Computed values

Formula, Space group, System, Method, Remark, Shortest distance from Li to its first shell of neighbours [Å], Longest distance from Li to its first shell of neighbours [Å]
Li3Co2NiO6, C2/m, -, PBEsol, -, 2.004, 2.210
Chevrel-phase LiMo6Se8, R-3, +1% uniaxial strain along [1-100], PBEsol, doubtful: the cell may not be fully relaxed, 2.508, 2.508